Simulation summary

When an O vacancy with added N near the interface of monoclinic HfO2(001) on amorphous SiO2 (0.8 Å into the monoclinic HfO2 from interface 2) is calculated with TASK (remark: one site in one model; shallow levels aren't counted; the passivant doesn't stay bonded at the defect; includes a wider rearrangement of the stack; a more oxidized form may be more stable), the equilibrium defect charge state for EF at the monoclinic HfO2 VBM is 5 e and the lowest-formation-energy charge state for EF at the conduction band edge of m-HfO2 is -1 e.